Compound & Case & Theory & Remark & Fraction of the conduction band edge state on tin [%] & CBM spin splitting (minority − majority) [eV] \\
\hline
InAlP$_{2}$ in the P-4m2 structure with 12.5% Sn occupancy of the In sublattice (1.4×10²¹ cm⁻³) & non-SOC calculation, ordered alloy host at its undoped r2SCAN lattice constants, periodic neutral impurity array & LAK on r2SCAN geometries & not checked against measurements; its carriers are neither clearly free nor bound & 11 & 0.047 \\